DFT results

- ScFe4P2 [No. 136], Fe/Sc site exchange, charge: 0: DFT (r2SCAN) energy required to interchange two atoms on nearby lattice sites 3.37 eV
- YB12 [Fm-3m], B and Y on each other's sites, charge: 0: DFT (r2SCAN) (remark: ends as another defect, in which an exchanged atom lies far from the site that it was given) energy required to interchange two atoms on nearby lattice sites 9.43 eV
- Y4Fe3B6 [No. 12], Fe/Y site exchange, charge: 0: DFT (r2SCAN) energy required to interchange two atoms on nearby lattice sites 1.51 eV
- Y2NiPt3Si4 [No. 115], Ni/Pt site exchange, charge: 0: DFT (r2SCAN) energy required to interchange two atoms on nearby lattice sites -0.10 eV
- Te3Cl2 [P21/c], Cl and Te on each other's sites, charge: 0: r2SCAN+rVV10 energy required to interchange two atoms on nearby lattice sites 1.48 eV
- DyOs2Si2 [No. 139], Os/Si site exchange, charge: 0: DFT (r2SCAN) energy required to interchange two atoms on nearby lattice sites 2.72 eV
- BaSc2Si3O10 [No. 11], Ba/Sc site exchange, charge: 0: DFT (r2SCAN) energy required to interchange two atoms on nearby lattice sites 3.70 eV
- 19H-silicon carbide, C/Si site exchange, charge: 0: DFT (r2SCAN) energy required to interchange two atoms on nearby lattice sites 6.02 eV
- monoclinic AlNbO4 [C2/m], Al and Nb on each other's sites, charge: 0: DFT (r2SCAN) energy required to interchange two atoms on nearby lattice sites 1.39 eV
- L10 manganese aluminum, Al/Mn site exchange, charge: 0: DFT (r2SCAN) energy required to interchange two atoms on nearby lattice sites 1.10 eV
- lanthanum diantimonide [No. 64], La/Sb site exchange, charge: 0: r2SCAN+rVV10 energy required to interchange two atoms on nearby lattice sites 2.55 eV
- Sm3Ir2Si2 [No. 63], Ir/Si site exchange, charge: 0: DFT (r2SCAN) energy required to interchange two atoms on nearby lattice sites 1.39 eV
- La4As3 [No. 220], As/La site exchange, charge: 0: r2SCAN+rVV10 energy required to interchange two atoms on nearby lattice sites 5.18 eV
- Sr2CaZn [No. 123], Ca/Sr site exchange, charge: 0: DFT (r2SCAN) energy required to interchange two atoms on nearby lattice sites 0.04 eV